DFT results

crystal  symmetry  functional  density ρ [g/cm^3]  energy relative to competing phases [meV per atom]  cohesive energy per atom [eV per atom]  D(E<sub>F</sub>) [per eV per atom]
rhombohedral Pb<sub>8</sub>Te  R-3m, No. 166  r2SCAN  10.56  140  2.73  0.51